Formula, Space group, Case, Method, Remark, Result
intermetallic TiCo2Cu, No. 123, -, MACE-MPA-0 (machine-learned potential), -, ΔHf -0.2 eV atom⁻¹
K2BrCl, No. 123, 3:3 superlattice, DFT (PBEsol), -, calculated band gap Eg 4.5 eV
Ni3Cu, Imm2, -, DFT (PBEsol), -, atomic volume 11 A^3/atom
Fe4Ti2SiGe, No. 123, 3:3 superlattice, LC-ωPBE, "doubtful: differences from other cells or methods may come from unequal k-meshes, smearings or other settings", calculated band gap Eg 6.4 eV